First-principles data

RPBE//rev-vdW-DF2 predicts that bond scission in SiH₃N(CH₃)₂* to give N(CH₃)₂* and SiH₃* on Si-terminated TaSi₂(101̄2) with a pre-existing Cl adlayer of 7.9 atoms per nm² (in-plane cell area 1.53 nm²) (remark: the layer has a lower arrangement that the search missed; the surface itself rearranges; the layer rearranges into a higher form than its reference, and a lower one may exist; may include a further rebuilding of the surface; any barrier to entering the layer is left out) has an energy of the transition state relative to the gas-phase reactant of 1.76 eV.
RPBE//rev-vdW-DF2 gives the reaction SiH3Cl* → SiH2Cl* + H* on Ru/Si-terminated CsCl-type RuSi(110) precovered with 13.4 O per nm² (0.97 nm² cell) (remark: the layer has a lower arrangement that the search missed; the surface itself rearranges; counts from the reactant's rearranged layer; may include a further rebuilding of the surface) an energy of the transition state relative to the gas-phase reactant of 2.37 eV.
optB88-vdW//rev-vdW-DF2 gives the reaction Ru(CH2CHCH2)2(cod)* → Ru(cyclo[CCH2CH2CHCHCH2CH2CH])(CH2CHCH2)2* + H* on Ru(0001) precovered with 1.9 CH2CHCH2 per nm² (1.59 nm² cell, cod: 1,5-cyclooctadiene) (remark: the same calculation in rev-vdW-DF2 missed its lab check on clean surfaces' barriers; the barrier may be too high, as the path starts above the reactants' lowest state; any barrier to entering the layer is left out) an energy of the transition state relative to the gas-phase reactant of 0.05 eV.
rev-vdW-DF2 predicts that the reaction MoCp2Cl2* → Mo(cyclo[CCHCHCHCH])CpCl2* + H* on Mo(110) precovered with 9.1 NH per nm² (in-plane cell area 1.75 nm²) (remark: this method missed its lab check on clean surfaces' barriers; the layer has a lower arrangement that the search missed; the layer rearranges into a higher form than its reference, and a lower one may exist; the barrier may be too low, as DFT didn't follow the whole path; any barrier to entering the layer is left out) has an energy of the transition state relative to the gas-phase reactant of -1.27 eV.
rev-vdW-DF2 predicts that the reaction Cu(dmap)2* → Cu(dmap)* + dmap* on Al/Cu-terminated θ-CuAl2(101) (dmap: 1-dimethylamino-2-propoxide) (remark: this method missed its lab check; it probably has a faster way to split) has an energy of the transition state relative to the gas-phase reactant of -3.90 eV.
optB88-vdW//rev-vdW-DF2 gives the reaction Rh(EtCp)(cod)* → Rh(cyclo[C(CHCH3)CHCHCHCH])(cod)* + H* on Rh(111) precovered with 5.7 NH per nm² (1.57 nm² cell, cod: 1,5-cyclooctadiene) (remark: the same calculation in rev-vdW-DF2 missed its lab check on clean surfaces' barriers; any barrier to entering the layer is left out) an energy of the transition state relative to the gas-phase reactant of 0.22 eV.
rev-vdW-DF2 gives the transfer of one hydrogen atom from H₂O₂* to the surface, leaving OOH*, on Ir(111) initially covered with 1.9 EtCp groups/nm² (in-plane cell area 1.61 nm²) (remark: this method missed its lab check on clean surfaces' barriers; any barrier to entering the layer is left out) an energy of the transition state relative to the gas-phase reactant of -0.35 eV.
optB88-vdW//rev-vdW-DF2 gives the reaction Ti(N(CH3)2)3(Cp)* → Ti(N(CH3)2)2(Cp)* + N(CH3)2* on Si-terminated C54-TiSi2(111) precovered with 7.7 CH3 per nm² (1.82 nm² cell) (remark: the same calculation in rev-vdW-DF2 missed its lab check on clean surfaces' barriers; the barrier may be too high, as the path starts above the reactants' lowest state; the surface itself rearranges; the layer rearranges into a higher form than its reference, and a lower one may exist) an energy of the transition state relative to the gas-phase reactant of 1.33 eV.
rev-vdW-DF2 predicts that the surface reaction HCl(a) → Cl(a) + H(a) over Al-terminated Al₃Ti(110) precovered by Cl at 11.4 per nm² (in-plane cell area 1.4 nm²) (remark: this method missed its lab check on clean surfaces' barriers; the layer has a lower arrangement that the search missed; the surface itself rearranges; counts from the reactant's rearranged layer; the top may be too high, as its layer is in a higher form than the reactant's; may include a further rebuilding of the surface) has an energy of the transition state relative to the gas-phase reactant of 0.24 eV and an energy of the transition state less that on the clean surface, both relative to the gas of 0.33 eV.
optB88-vdW//rev-vdW-DF2 predicts that the elementary step SiCl₄* → SiCl₃* + Cl* on CoSi(100) (Co/Si termination, PF₃ precoverage 3.4 nm⁻²) (in-plane cell area 1.17 nm²) (remark: the same calculation in rev-vdW-DF2 missed its lab check on clean surfaces' barriers; any barrier to entering the layer is left out; DFT didn't follow the whole path) has an energy of the transition state relative to the gas-phase reactant of -0.35 eV.
RPBE//rev-vdW-DF2 gives the reaction MoH2Cp2* → MoHCp2* + H* on Si-terminated tetragonal MoSi2(112) precovered with 3.6 N(CH3)2 per nm² (1.65 nm² cell) (remark: any barrier to entering the layer is left out) an energy of the transition state relative to the gas-phase reactant of 3.25 eV.
rev-vdW-DF2 predicts that the reaction Ni(iPr-amd)2* → Ni(iPr-amd)* + iPr-amd* on Al/Ni-terminated NiAl(110) precovered with 2.4 CH3 per nm² (1.64 nm² cell, iPr-amd: N,N'-diisopropylacetamidinate) (remark: this method missed its lab check on clean surfaces' barriers; any barrier to entering the layer is left out; only an estimate, as no saddle converged) has an energy of the transition state relative to the gas-phase reactant of -1.80 eV.
r2SCAN+rVV10//rev-vdW-DF2 gives the reaction Ni(dmap)2* → Ni(CH3N(CH3)CH2C(CH3)O)(dmap)* + H* on Ni/Si-terminated NiSi(111) precovered with 3.9 CH3 per nm² (1.54 nm² cell, dmap: 1-dimethylamino-2-propoxide) (remark: the same calculation in rev-vdW-DF2 missed its lab check on clean surfaces' barriers; the barrier may be far too high, as the path may not begin at the reactant's lowest pose; the layer rearranges into a higher form than its reference, and a lower one may exist) an energy of the transition state relative to the gas-phase reactant of 0.60 eV.